Simulation summary

With r²SCAN, we obtain for Y3BSe2 in Fddd a mean Bader atomic volume of yttrium of 15.7 Å3, a mean Bader atomic volume of boron of 26.3 Å3 and a mean Bader atomic volume of selenium of 31.5 Å3.
With r²SCAN, we obtain for ZrTiRh in P4/nmm an energy width ΔE of the hyperbolic window of 0.00 eV and a ⟨ε2^inter⟩ (800–2500 nm) of 48.
With r²SCAN, we obtain for La2Pd4Al3Ge in P-4m2 a principal EFG component Vzz at the La site of 4.38 ×10²¹ V/m², an electric field gradient asymmetry η at the lanthanum nucleus of 0.52, a La quadrupolar coupling constant CQ (absolute value) of 21.8 MHz, a highest La NQR frequency of 4.54 MHz, a principal EFG component Vzz at the Ge site of -5.91 ×10²¹ V/m² and an electric field gradient asymmetry η at the germanium nucleus of 0.00.
Calculations on Zr4NbC4 in I4/m with r²SCAN yield an elastic modulus c16 of -1.0 GPa.
With r²SCAN, we obtain for Y2MgRh in P4/mmm an enthalpy of formation of -0.49 eV atom⁻¹.
With r2SCAN+rVV10, we obtain for Ag2MgSnTe4 in I-4 a modulus of elasticity in shear of 12.5 GPa, an E-modulus of 34.2 GPa, a transverse contraction ratio of 0.37, a density of 5.46 g/cm3, a bulk modulus of elasticity of 42.5 GPa and a universal anisotropy index A^U of 0.99.
With HSE06, we obtain for In2VBr5 in Fmm2 a max abs(m) in V atomic spheres of 1.77 μB.
With r²SCAN, we obtain for Ag4InBi in F-43m a N(EF) including spin-orbit coupling of 0.24 per eV per atom.